Calculated properties

Calculations on substitutional Al_Zr defect at the (100) 180° domain wall of Pca2_1 ZrO₂ (tetragonal mode preserved across the wall, polar layers in registry, charge state -1, defect at (0, 0, 0) in the nonpolar parent cell, one defect per 51 Å² of wall) with HSE06 on r2SCAN+rVV10 geometries (remark: not checked against measurements; the fixed cell favours places midway through a step; the wall is held partway through a step, so it depends on the defects' spacing; uncorrected for its images' field, which can attract the wall) yield a binding energy of the defect to the domain wall, positive for attraction of 0.096 eV. With HSE06 on r2SCAN+rVV10 geometries, we obtain for Ti in place of Al at the 180° domain wall on (10-10) in wurtzite AlN (the zigzag inversion boundary IDB*, charge +1, one defect per 185 Å² of wall) (remark: not checked against measurements; uncorrected for its images' field, which can attract the wall) a binding energy of the defect to the domain wall, positive for attraction of 0.070 eV and a magnitude of ΔE between the domains on either side of the wall of 0.000 eV. With LDA on r2SCAN+rVV10 geometries, we obtain for tetragonal PbTiO₃:W (W_Ti at a head-to-tail 90° DW, wall plane (101)) (charge: +2, defect position (nonpolar parent cell): (0.5, 0.5, 0.5), domain-wall area per defect: 89 Å²) (remark: not checked against measurements; the periodic cell distorts the wall's potential step; uncorrected for its images' field, which can attract the wall) a binding energy of the defect to the domain wall, positive for attraction of 0.087 eV and a magnitude of ΔE between the domains on either side of the wall of 0.005 eV. Calculations on Er substituting for Al at the 180° domain wall on (112̄0) in wurtzite AlN (armchair IDB, q = 0, 107 Å² of boundary per defect) with r2SCAN+rVV10 (remark: not checked against measurements) yield a binding energy of the defect to the domain wall, positive for attraction of 0.031 eV and a magnitude of ΔE between the domains on either side of the wall of 0.000 eV. With r2SCAN+rVV10, we obtain for substitutional Fe_Hf defect at the (010) 180° domain wall of Pca2_1 Hf₀.₅Zr₀.₅O₂ (tetragonal mode flipped at the wall with zero polar-layer shift (local Pbca stacking), (001)-layered cations, defect charge -1, located at (0, 0, 0) of the nonpolar prototype cell, areal defect density 1/(53 Å²)) (remark: not checked against measurements; uncorrected for its images' field, which can attract the wall) a binding energy of the defect to the domain wall, positive for attraction of 0.004 eV and a magnitude of ΔE between the domains on either side of the wall of 0.000 eV. With r2SCAN on r2SCAN+rVV10 geometries, we obtain for Mn substituting for Zn at the 180° domain wall on (213̄0) in wurtzite ZnO (IDB*, kink density 1 per 2.5 cells, wall displacement via kink migration, charge 0, wall coverage one defect per 89 Å²) (remark: not checked against measurements) a binding energy of the defect to the domain wall, positive for attraction of 0.014 eV and a magnitude of ΔE between the domains on either side of the wall of 0.000 eV. Calculations on Mg in place of Ti at the 180° domain wall on (100) in tetragonal BaTiO3 (with a and b clamped to SrTiO3, charge -2, defect at (0.5, 0.5, 0.5) of the non-polar parent's cell, one defect per 65 Å² of wall) with r2SCAN on r2SCAN+rVV10 geometries (remark: not checked against measurements; the defect partly reverses its neighbours; uncorrected for its images' field, which can attract the wall) yield a binding energy of the defect to the domain wall, positive for attraction of 0.033 eV and a magnitude of ΔE between the domains on either side of the wall of 0.000 eV. With HSE06 on r2SCAN+rVV10 geometries, we obtain for Li substituting for Al at the 180° domain wall on (101̄0) in wurtzite AlN (zigzag-type IDB*, defect charge state -2, defect coverage of one per 185 Å² of wall) (remark: not checked against measurements; uncorrected for its images' field, which can attract the wall) a binding energy of the defect to the domain wall, positive for attraction of 0.267 eV and a magnitude of ΔE between the domains on either side of the wall of 0.000 eV. With LDA on r2SCAN+rVV10 geometries, we obtain for a vacancy of oxygen at the 180-degree domain wall on (010) in polar orthorhombic (Pca21) HfO₂ (DW type: tetragonal pattern conserved with no polar-layer offset, charge: +1, defect position in nonpolar parent cell: (0.25, 0.25, 0.25), site: 4-fold O, DW area per defect: 53 Å²) (remark: not checked against measurements; uncorrected for its images' field, which can attract the wall) a binding energy of the defect to the domain wall, positive for attraction of 0.468 eV and a magnitude of ΔE between the domains on either side of the wall of 0.000 eV.